orthorhombic As2Ga3Ni6Si [#31]
functional: r²SCAN
elastic shear modulus: 61 GPa
modulus of elasticity: 161 GPa

orthorhombic NbSb2Th2Zr [#71]
functional: PBEsol
K0: 110 GPa

D019 Fe3Ge [#194]
functional: r²SCAN
elastic shear modulus: 56 GPa
modulus of elasticity: 147 GPa

tetragonal AuSb5Ti3 [#127]
functional: r2SCAN+rVV10
atomic volume: 21.1 Å^3/atom